Computed values

* Sc(0001) on Ta2C(01−12) (anti-CdI2 structure): r2SCAN+rVV10 interfacial work of separation 3.68 J/m2, work of adhesion W$_{ad}$ (at most 2γ_metal) 3.00 J/m2, contact angle θ 0 deg, equilibrium interface separation d$_{eq}$ 1.77 angstrom
* tetragonal ZrO$_{2}$(101)/hexagonal WN(0001) stack: r2SCAN+rVV10 (remark: this method missed its lab check) out-of-plane optical permittivity ε$_{∞}$,⊥ of the film 5.12
* cubic FeS$_{2}$(100)/tetragonal Si$_{3}$Ge(110) [diamond structure (100)] heterostructure: r2SCAN+rVV10 with HSE06 band edges valence band offset of the film with respect to the substrate -1.18 eV, conduction band offset of the film with respect to the substrate 0.23 eV
* Ta(111)/1L-phosphorene contact: r2SCAN+rVV10 (remark: the sheet didn't stay whole) rigid work of separation 6.024 J/m2, interfacial separation d$_{int}$ 1.423 angstrom, work function Φ of the contact 3.917 eV, sheet-induced vacuum level shift 0.982 eV
* film of MoSi$_{2}$ on AlN(000$\bar{1}$): r²SCAN interfacial energy γ 2.80 J/m2
* crystalline Cu deposited on amorphous Al$_{2}$O$_{3}$, with 4.5 O/nm² at the interface: r²SCAN (remark: a learned potential made the glass; this method failed its lab check) effective work function 5.934 eV
* P-6m2 MoP(10-11) on P4/nmm LaOF(001): r2SCAN+rVV10 with HSE06 band edges (remark: this method failed a lab check: a barrier's change between two metals on one substrate) Schottky barrier to the conduction band 3.03 eV, Schottky barrier to the valence band 3.37 eV
* cubic La$_{2}$O$_{3}$(110)/W(110) [Im$\bar{3}$m] stack: r2SCAN+rVV10 (remark: carriers leaked into the film; an idealized interface; this method failed its lab check) inverse interface capacitance 1/C$_{i}$ (ions frozen) -2.9 m²/F, EOT adder in the frozen-ion approximation -1.0 angstrom
* Nb(110)/HfSiO$_{4}$(100) interface: r2SCAN+rVV10 equilibrium interface separation d$_{eq}$ 1.84 angstrom
* monolayer GeSe on PtTe2: r2SCAN+rVV10 rigid work of separation 0.360 J/m2, interfacial separation d$_{int}$ 3.303 angstrom, work function Φ of the contact 4.398 eV, sheet-induced vacuum level shift 0.012 eV
* trigonal Zr$_{5}$Te$_{6}$(10$\bar{1}$1)/cubic CaSe(100) stack: r2SCAN+rVV10 with HSE06 band edges (remark: this method failed a lab check: a barrier's change between two metals on one substrate) Schottky barrier to the conduction band 1.37 eV, Schottky barrier to the valence band 1.48 eV
* trigonal Sm$_{2}$O$_{2}$S(01$\bar{1}$1)/orthorhombic MoO$_{3}$(100) stack: r2SCAN+rVV10 interfacial work of separation 0.51 J/m2, shortest distance across the interface 2.53 angstrom, interface dipole barrier -0.91 eV